DFT results

Compound	Space group	Theory	Result
C₉H₁₃NO₄	P2₁	r²SCAN + SOC	SOC-induced valence-band spin splitting 0.00 meV; spin splitting ΔCB 0.00 meV
C16H12N2S3	P-1	r²SCAN + SOC	SOC-induced valence-band spin splitting 0.00 meV; linear-in-k valence-band spin-splitting parameter 0.00 eV Å; spin splitting ΔCB 0.00 meV; spin-splitting coefficient αCB 0.00 eV Å
Li₃CuV₄O₁₂	C2	r²SCAN + SOC	SOC-induced valence-band spin splitting 2 meV; spin splitting ΔCB 8 meV
TlBiCl₄	C2/c	r²SCAN + SOC	SOC-induced valence-band spin splitting 0.00 meV; linear-in-k valence-band spin-splitting parameter 0.00 eV Å; spin splitting ΔCB 0.00 meV; spin-splitting coefficient αCB 0.00 eV Å
KHgI₃·H₂O	Pna2₁	r²SCAN + SOC	SOC-induced valence-band spin splitting 4 meV; linear-in-k valence-band spin-splitting parameter 0.14 eV Å; spin splitting ΔCB 10 meV; spin-splitting coefficient αCB 0.33 eV Å
Na₆Sr₃P₄S₁₆	R3m	r²SCAN + SOC	SOC-induced valence-band spin splitting 0.00 meV; spin splitting ΔCB 0.00 meV
C10H7BrClNO	P-1	r²SCAN + SOC	SOC-induced valence-band spin splitting 0.00 meV; linear-in-k valence-band spin-splitting parameter 0.00 eV Å; spin splitting ΔCB 0.00 meV; spin-splitting coefficient αCB 0.00 eV Å
RbKPtC₂	P3m1	r²SCAN + SOC	SOC-induced valence-band spin splitting 0.00 meV; spin splitting ΔCB 1 meV
indium(I) tetrafluoroborate (InBF₄)	Pmn2₁	r²SCAN + SOC	SOC-induced valence-band spin splitting 0.00 meV; spin splitting ΔCB 27 meV
AlSCl7	Pc	r²SCAN + SOC	SOC-induced valence-band spin splitting 6 meV; spin splitting ΔCB 2 meV
C₁₅H₉NO₃	P1̄	r²SCAN + SOC	SOC-induced valence-band spin splitting 0.00 meV; linear-in-k valence-band spin-splitting parameter 0.00 eV Å; spin splitting ΔCB 0.00 meV; spin-splitting coefficient αCB 0.00 eV Å
Ba₄OF₆	P6₃mc	r²SCAN + SOC	SOC-induced valence-band spin splitting 0.00 meV; spin splitting ΔCB 0.00 meV